DFT results

compound & symmetry & case & method & volume per atom [A^3/atom] \\
\hline
MgGe$_2$Sn$_3$O$_6$ & P4mm, no. 99 & - & LDA & 15.6 \\
AlBNP & P$\bar{6}$m2, no. 187 & biaxially strained by -1.6% in the (0001) plane & PBE+D3(BJ) & 13.6 \\